First-principles data

Formula & Space group & Case & Functional & Result \\
\hline
Pd4Ni intermetallic & - & (001)-oriented slab, approximately 9 Å thick, {100} in cubic notation, with gold replacing the outermost palladium & DFT (r2SCAN) & net magnetization 0.3 μ_B/atom \\
tetragonal ScAuAg intermetallic & P4/nmm & (100) facet, 3.5 Å thin film & hybrid DFT (HSE06) & average DOS within approximately ±0.2 eV of the Fermi level 0.695 states/eV per atom \\